According to optB86b-vdW on r2SCAN geometries, dissolved Sb in HfC (Fm-3m) (rich limits set by the pure elements or spontaneous vacancies, ignoring other compounds) (remark: the same calculation in r2SCAN missed its lab check) has an equilibrium activation energy for diffusion by the C vacancy mechanism, relative to its most stable site (Hf-rich limit) of 3.72 eV and a C-rich equilibrium activation enthalpy of diffusion via V_C, with its most stable site as the zero of energy of 6.48 eV.